Calculated properties

- CaCu<sub>3</sub>Ga<sub>2</sub>Ta<sub>2</sub>O<sub>12</sub> (space group Pn-3, cubic): r2SCAN shifted to the HSE06 gap onset of direct absorption at 10 per μm 4.04 eV, direct absorption at 589 nm 0.00 per μm, efficiency of an ideal solar cell 0.5 μm thick by direct absorption 0.2 %
- Ca<sub>3</sub>Mg<sub>2</sub> (space group Fdd2, orthorhombic): DFT-r2SCAN resistivity times mean free path along worst axis 17.6 ×10⁻¹⁶ Ω m²